Calculations on thermal ALD of NiSi on Ni/Si-terminated NiSi(010) (axes b < a < c) from Ni(CH2CHCH2)2, then Si2H6 (doses: 10 Pa for 2 s then 100 Pa for 10 s, with 5 s purges) with a mean-field microkinetic model on optB88-vdW//rev-vdW-DF2 (worse than guessing on published processes) (remark: this model missed its lab check; growth from the precursor alone may be false; the precursor already loosens a ligand as it lands; the model has no sink for the precursor's carbon, so any that stays limits growth; saturation is unsure, as dense layers rebuild the surface; unlimited, CVD-like growth from an endless supply of gas, off the film's composition, with solid C favoured) yield a net areal density of Ni atoms added per cycle at 200 °C of 3.8 atoms/nm², a net areal density of Si atoms added per cycle at 200 °C of 7.6 atoms/nm², a net areal density of Ni atoms added per cycle at 300 °C of 24 atoms/nm², a net areal density of Si atoms added per cycle at 300 °C of 47 atoms/nm², a net areal density of Ni atoms added per cycle at 400 °C of 5200 atoms/nm² and a net areal density of Si atoms added per cycle at 400 °C of 10000 atoms/nm².

With a mean-field microkinetic model on rev-vdW-DF2 (worse than guessing on published processes), we obtain for thermal ALD growth of NiAl on aluminum/nickel-terminated NiAl(110) by successive exposures to Ni(N,N'-dimethylacetamidinate)2, Al(CH3)2Cl and then H2 (doses: 10 Pa for 2 s then 100 Pa for 10 s then 100 Pa for 10 s, with 5 s purges, Me-amd: N,N'-dimethylacetamidinate) (remark: this model missed its lab check; growth from the precursor alone may be false; the precursor already loosens a ligand as it lands; the model has no sink for the precursor's carbon, so any that stays limits growth; self-limited growth, off the film's composition, with solid C favoured; not yet steady) a net areal density of Ni atoms added per cycle at 100 °C of 3.2 atoms/nm².

Calculations on thermal atomic layer deposition of Ni on Ni(111) from Ni(CH2CHCH2)2 and H2O2, with Ni(CH2CHCH2)2 dosed first (doses: 10 Pa for 2 s then 100 Pa for 10 s, with 5 s purges) with a mean-field microkinetic model on RPBE//rev-vdW-DF2 (worse than guessing on published processes) (remark: this model missed its lab check; the model has no sink for the precursor's carbon, so any that stays limits growth; no growth of Ni; that may be false, as this functional puts deposition too far uphill) yield a net areal density of Ni atoms added per cycle at 100 °C of 0.00 atoms/nm², a net areal density of Ni atoms added per cycle at 200 °C of 0.0060 atoms/nm², a net areal density of Ni atoms added per cycle at 300 °C of 0.019 atoms/nm² and a net areal density of Ni atoms added per cycle at 400 °C of 0.047 atoms/nm².